First-principles data

| Formula | Symmetry | Theory | Result |
|---|---|---|---|
| C15H10ClNOS2 | No. 2 | r2SCAN+rVV10 | shortest C–H distance 1.08 Å; shortest C–O distance 1.22 Å; shortest C–N distance 1.30 Å; minimum C–C interatomic distance 1.38 Å; shortest C–S distance 1.72 Å; shortest C–Cl distance 1.74 Å |
| Ca2Rh3Al9 | C2/c | r2SCAN meta-GGA | shortest Rh–Al distance 2.55 Å; shortest Ca–Al distance 3.06 Å |
| MgZn6Ga6 | Immm | r2SCAN meta-GGA | minimum Zn–Zn interatomic distance 2.59 Å; minimum Ga–Ga interatomic distance 2.60 Å; shortest Zn–Ga distance 2.70 Å; shortest Mg–Ga distance 2.87 Å |
| Ga4Zn3Sc2 | No. 64 | r2SCAN meta-GGA | shortest Zn–Ga distance 2.49 Å; shortest Sc–Zn distance 2.96 Å |
| MoSc3 | No. 62 | r2SCAN meta-GGA | shortest Sc–Mo distance 2.74 Å |
| La2MgCu3Zn4 | P-4m2 | r2SCAN meta-GGA | shortest Cu–Zn distance 2.52 Å; shortest Mg–Zn distance 2.65 Å; shortest La–Cu distance 3.14 Å |
| GaPb3Cl7 | No. 12 | r2SCAN+rVV10 | shortest Pb–Cl distance 2.85 Å; shortest Ga–Cl distance 2.98 Å |
| Au2Sb | No. 63 | r2SCAN meta-GGA | minimum Au–Au interatomic distance 2.84 Å; shortest Au–Sb distance 2.84 Å |
| Sn2Ni4Sr | No. 140 | r2SCAN meta-GGA | minimum Ni–Ni interatomic distance 2.49 Å; shortest Ni–Sn distance 2.59 Å; shortest Sr–Ni distance 3.13 Å |
| Sn4AsSe3 | No. 139 | r2SCAN+rVV10 | shortest Sn–As distance 2.88 Å; shortest Sn–Se distance 2.94 Å |
| Cu14GaSi | Amm2 | r2SCAN meta-GGA | minimum Cu–Cu interatomic distance 2.50 Å; shortest Cu–Ga distance 2.53 Å; shortest Cu–Si distance 2.53 Å |
| Ga2InBa | No. 62 | r2SCAN meta-GGA | minimum Ga–Ga interatomic distance 2.57 Å; shortest In–Ga distance 2.81 Å; shortest Ba–Ga distance 3.48 Å |
| Y2CoNi3P4 | P-4m2 | r2SCAN meta-GGA | shortest Ni–P distance 2.24 Å; shortest Co–P distance 2.31 Å; shortest Y–P distance 2.99 Å |
| Sn5GaMg6 | No. 10 | r2SCAN meta-GGA | shortest Mg–Ga distance 3.06 Å; shortest Mg–Sn distance 3.09 Å |
| CrSrNaO4 | No. 11 | r2SCAN+U | shortest Cr–O distance 1.66 Å; shortest Na–O distance 2.33 Å; shortest Sr–O distance 2.50 Å |
| C16H14N2O3S2 | No. 2 | r2SCAN+rVV10 | shortest C–H distance 1.08 Å; shortest C–N distance 1.29 Å; minimum C–C interatomic distance 1.37 Å; shortest C–O distance 1.37 Å; shortest O–S distance 1.43 Å; shortest C–S distance 1.75 Å |
| MgNi2Al9 | I41/amd | r2SCAN meta-GGA | shortest Ni–Al distance 2.50 Å; minimum Al–Al interatomic distance 2.60 Å; shortest Mg–Al distance 3.15 Å |
| K2Cd2Si2O7 | P-31m | r2SCAN meta-GGA | shortest Si–O distance 1.63 Å; shortest Cd–O distance 2.33 Å; shortest K–O distance 2.80 Å |
| La3Cu4Zn4 | Immm | r2SCAN meta-GGA | shortest Cu–Zn distance 2.47 Å; shortest La–Cu distance 3.14 Å |
| Ce3Cs2S6 | No. 12 | r2SCAN+rVV10 | shortest Ce–S distance 2.80 Å; shortest Cs–S distance 3.54 Å |
| RhNiY6 | No. 26 | r2SCAN meta-GGA | shortest Y–Rh distance 2.71 Å; shortest Y–Ni distance 2.74 Å |
| Y3CeK4Te8 | No. 166 | r2SCAN+rVV10 | shortest Y–Te distance 3.10 Å; shortest Ce–Te distance 3.18 Å; shortest K–Te distance 3.44 Å |
| NpLa2K3S6 | No. 12 | r2SCAN+rVV10 | shortest Np–S distance 2.85 Å; shortest La–S distance 2.90 Å; shortest K–S distance 3.20 Å |
| Ni4LaSi2 | No. 140 | r2SCAN meta-GGA | minimum Ni–Ni interatomic distance 2.33 Å; shortest Ni–Si distance 2.43 Å; shortest La–Ni distance 2.89 Å |